DFT results

We ran r2SCAN+rVV10 on amorphous Ta0.31Ti0.27Zr0.27Y0.15O2.08 (remark: a learned potential made the glass) and found that its electronic dielectric constant is 4.68 and its ε(0) is 22.3.

When amorphous Se0.42Ge0.3Te0.28 is calculated with r2SCAN+rVV10 (remark: a learned potential made the glass; this method failed its lab check; its conductivities tend to be low), the κAF(300 K) is 0.131 W/(m K) and the thermal diffusivity D at T = 300 K is 0.106 mm²/s.